First-principles data

[DFT-LDA] RuVNb (Cm, monoclinic) (remark: doubtful: it includes the strain energy of another functional's geometry): E_mix (ref. V2Ru and Nb2Ru, both I4/mmm) = 47.49 meV/atom